{"formula": "monoclinic HfO2", "sg": "P21/c", "case": "Mg on Hf's site next to Si on Hf's site, charge -1, spin 1/2, about C1 symmetry, nucleus: Mg with 6 O at 2.06 to 2.30 Å, part of the defect, 3.1 Å from the atom with the most spin", "xc": "HSE06", "remark": "this charge is never the stable one; the isotropic part lacks core polarization", "magnesium-25 hyperfine interaction along the principal axis of weakest coupling [MHz]": -0.16, "²⁵Mg principal hyperfine coupling constant of intermediate magnitude [MHz]": 0.20, "²⁵Mg HFC principal component Aii (largest in magnitude) [MHz]": 0.20}
{"formula": "α-Al2O3", "sg": "No. 167", "case": "Mg-Si pair (Mg_Al–Si_Al), charge +1, spin 1/2, about C1 symmetry, nucleus: Mg with 6 O at 1.93 to 2.33 Å, part of the defect, 2.33 Å from the atom with the most spin", "xc": "HSE06", "remark": "the isotropic part lacks core polarization", "magnesium-25 hyperfine interaction along the principal axis of weakest coupling [MHz]": 1.53, "²⁵Mg principal hyperfine coupling constant of intermediate magnitude [MHz]": 2.77, "²⁵Mg HFC principal component Aii (largest in magnitude) [MHz]": 2.77}
{"formula": "rock-salt MgO", "case": "Ti-H pair (Ti_Mg–H_i), charge 0, spin 1/2, about Cs symmetry, nucleus: Mg with 1 H at 1.84 Å and 6 O at 2.09 to 2.26 Å, 2.87 Å from the atom with the most spin, mean of 2 alike", "xc": "HSE06", "remark": "the isotropic part lacks core polarization", "magnesium-25 hyperfine interaction along the principal axis of weakest coupling [MHz]": 0.15, "²⁵Mg principal hyperfine coupling constant of intermediate magnitude [MHz]": 0.83, "²⁵Mg HFC principal component Aii (largest in magnitude) [MHz]": 0.90}